DFT results

Task: estimate the optB88-vdW result for V8NiPd2Pt in C2/m, monoclinic (remark: doubtful: it includes the strain energy of another functional's geometry).
Answer: mixing enthalpy with respect to Cmmm V4NiPd and Cmmm V4PdPt 4.948 meV atom⁻¹